Computed values

formula & space group & method & result \\
\hline
La3Pt4Al7 & #12 & DFT-r2SCAN & elastic constant (C46) -0.2 GPa \\
La2RhZn2 & #12 & DFT-r2SCAN & elastic constant (C46) -1.6 GPa \\
Bi2MnSe4 & #12 & r2SCAN+rVV10 & elastic constant (C46) 7.5 GPa \\
Y2Ge2O7 & #12 & DFT-r2SCAN & elastic constant (C11) 256 GPa; elastic constant (C12) 93.8 GPa; elastic constant (C13) 106 GPa; elastic constant (C22) 168 GPa; elastic constant (C23) 110 GPa; elastic constant (C33) 187 GPa \\
Zr2Pd3Au4 & #12 & DFT-r2SCAN & elastic constant (C44) 62.6 GPa; elastic constant (C55) 45.7 GPa; elastic constant (C66) 76.6 GPa; elastic constant (C15) 15.5 GPa; elastic constant (C25) -3.5 GPa; elastic constant (C35) -10.6 GPa \\
Y3N2S & #164 & DFT-r2SCAN & elastic constant (C11) 262 GPa; elastic constant (C12) 75.4 GPa; elastic constant (C13) 76.3 GPa; elastic constant (C33) 254 GPa; elastic constant (C44) 104 GPa; elastic constant (C14) 12.4 GPa \\
PdC10N2H10I2 & #12 & r2SCAN+rVV10 & elastic constant (C11) 11.9 GPa; elastic constant (C12) 4.0 GPa; elastic constant (C13) 8.8 GPa; elastic constant (C22) 39.2 GPa; elastic constant (C23) 6.3 GPa; elastic constant (C33) 14.0 GPa \\
C12H11NO3S2 & P21 & r2SCAN+rVV10 & elastic constant (C11) 14.9 GPa; elastic constant (C12) 8.6 GPa; elastic constant (C13) 5.5 GPa; elastic constant (C22) 18.7 GPa; elastic constant (C23) 9.2 GPa; elastic constant (C33) 14.5 GPa \\